DFT results

Within r²SCAN+rVV10, Pb<sub>2</sub>ZrTiO<sub>6</sub> (R3m, #160) is found to have a cell volume per atom of 13 A^3/atom.
Pt<sub>3</sub>Pd<sub>2</sub>(10-11) surface (R-3m, #166) (7.1 Å slab) was studied in GGA-PBEsol, where its calculated band-gap energy equals 0.0 eV.
Within GGA-PBEsol, a P<sub>Sb</sub> center (next to 1 Cd and 3 Sn) in CdSnSb<sub>2</sub> (R3m, #160) (1 of 14 replaced) is found to have a N(E) within ~0.4 eV of E<sub>F</sub> of 0.268 states/eV per atom.
Within GGA-PBEsol, an Ag<sub>Zn</sub> center (site 1 of 3) in Mg<sub>2</sub>CdZn<sub>3</sub>O<sub>6</sub> (P3m1, #156) (1 of 9 replaced) (remark: doubtful) is found to have a total magnetic moment per cell of 0.406 Bohr magnetons and a largest local spin magnetic moment μ<sub>spin</sub> of 0.113 Bohr magnetons.
Within r²SCAN+D3(BJ), a nanosheet of portlandite (CaH<sub>2</sub>O<sub>2</sub>) (1L) is found to have a separation of the outermost nuclei along the surface normal of 4.209 angstrom and a unit-cell parameter a of 3.585 angstrom.
In experiments on SnO (P4/nmm), the electron affinity is 3.8 eV (printed film about 4 nm thick, UPS). A sheet of SnO (Pmn21) (2 layers) was studied in PBEsol+D3, where its electron affinity equals 3.3 eV.
Within PBE+D3(BJ), a neutral Se<sub>S</sub> center in TaMoS<sub>2</sub>Se<sub>2</sub> (P-6m2, #187) (24 atoms/cell) is found to have a mean outward displacement of first-shell atoms from the defect site of 0.029 angstrom and a maximum atomic displacement in the host lattice of 0.029 angstrom.
A neutral O<sub>i</sub> center in Rb<sub>2</sub>O<sub>6</sub>IBr (R3m, #160) (30-atom supercell, referenced to the pure elements) was studied in r²SCAN, where its formation enthalpy equals 1.7 eV.
The (11-20) surface of WC-type MoN (P-6m2) (10.0 Å film) was studied in r²SCAN, where its N(E) within ~0.2 eV of E<sub>F</sub> equals 0.472 states/eV per atom.
A neutral Ga<sub>i</sub> center in GaAl<sub>4</sub>As<sub>5</sub> (Imm2, #44) (30-atom supercell, referenced to the pure elements) was studied in PBE+D3 (remark: doubtful: it includes the strain energy of another functional's geometry), where its formation enthalpy equals 3.3 eV.
fluorite-type LaH<sub>2</sub> (Fm-3m, #225) was studied in r²SCAN, where its N(E) within ~0.4 eV of E<sub>F</sub> equals 0.299 states/eV per atom.
MgIn<sub>2</sub>Sn (Cmmm, #65) was studied in PET-OMat-S (machine-learned potential), where its cell volume per atom equals 26 A^3/atom.
BeGeAs<sub>2</sub>(11-20) surface (R3m, #160) (5.7 Å slab) was studied in r²SCAN, where its N(E) within ~0.2 eV of E<sub>F</sub> equals 0.247 states/eV per atom.
Experimentally, MgGeO3 (phase not stated) has a refractive index of 1.759 (at 589 nm, greatest principal value). Within GGA-PBEsol, MgGeO<sub>3</sub> (C2/m, #12) is found to have a direction-averaged optical dielectric constant of 3.426 and an isotropically averaged refractive index n(λ → ∞) of 1.851.
The (010) surface of Ni2GeSi (P21/m) (5.1 Å film) was studied in GGA-PBE, where its surface energy per unit area equals 1.5 J m-2.
A Ta<sub>Sn</sub> center in SnSi<sub>2</sub>Ge<sub>3</sub> (P3m1, #156) (1 of 4 replaced) was studied in SevenNet-0 (machine-learned potential), where its substitution energy E<sub>sub</sub> equals 1.7 eV.